Simulation summary

| Compound | Symmetry | Functional | Volume [Å^3/atom] |
|---|---|---|---|
| CaMgIr4 | F-43m, No. 216 | DFT-r2SCAN | 17.1 |
| LaScPt2Ga2 | P-3m1 | DFT-r2SCAN | 19.9 |